compound	case	functional	remark	potential step at an applied field of -2 V/nm [mV]	potential step at an applied field of -1 V/nm [mV]	potential step at an applied field of -0.4 V/nm [mV]	potential step at an applied field of 0 V/nm [mV]	potential step at an applied field of 0.4 V/nm [mV]	potential step at an applied field of 1 V/nm [mV]
a 3-layer stack of H-MoTe2 in AbA BcB CaC stacking	sites lettered from the bottom, anions in capitals, in an applied vertical field D/ε0, positive upward, atoms held fixed, steps are vacuum above minus below, without the applied field's own drop	r²SCAN+rVV10	not checked against measurements	-3882.6	-1993.1	-860.3	-105.0	650.4	1783.0